Computed values

mazorite (Ba3P2O8), spin polarisation off
functional: r²SCAN
density: 5.22 g/cc
cohesive energy (E_coh): 5.89 eV per atom
measured: Ba3P2O8 (R-3m): density = 5.25 g/cm³

CuGePSe (space group Pca21)
functional: r²SCAN
density: 5.04 g/cc
formation energy with respect to competing phases: 4 meV/atom
cohesive energy (E_coh): 3.64 eV per atom